| formula | space group | functional | remark | hole effective mass (harmonic mean over directions) [m_e] |
|---|---|---|---|---|
| rhombohedral Ra2AsI | R-3m | rev-vdW-DF2 | doubtful | 1.176 |